DFT results

r2SCAN meta-GGA run on Ni1 Pd7 [Fm-3m, #225] finished: modulus of elasticity in shear = 62.0 GPa, E-modulus = 167 GPa, Poisson ratio = 0.35, density = 11.4 g/cm³, hydrostatic bulk modulus = 181 GPa, A^U = 0.81
r2SCAN+rVV10 run on P63/mmc CuS(0001) on P63/mmc Al5C3N(0001) (remark: this method failed a lab check: work of separation) finished: interface separation energy = 0.75 J/m²
r2SCAN meta-GGA run on Gd1 In1 Pt4 [F-43m, #216] finished: main component V_zz of the EFG tensor at Pt = -30.8 ×10²¹ V/m², asymmetry parameter of the electric field gradient at Pt = 0.00
r2SCAN meta-GGA run on Ir5 Mn1 V4 [P4/mmm, #123] finished: V-3d N(E_F) per eV per V atom = 1.10, Mn-3d N(E_F) per eV per Mn atom = 0.31, Ir-5d N(E_F) per eV per Ir atom = 0.40